First-principles data

1. hexagonal Mg$_{3}$Ir [P6$_{3}$/mmc, no. 194]: DFT-PBEsol near-Fermi-level density of states (DOS, window half-width ≈ 0.2 eV) 0.375 states/eV per atom